| Formula | Space group | System | Method | Relative permittivity εr (static, AMSET input) | Effective polar optical phonon energy ħω_po [meV] |
|---|---|---|---|---|---|
| cesium tin telluride Cs₄SnTe₄ | No. 121 | temperature: 300, carriers: electrons, doping: 19 | phonons at Γ and the response to a field (r²SCAN+rVV10) | 6.9 | 11 |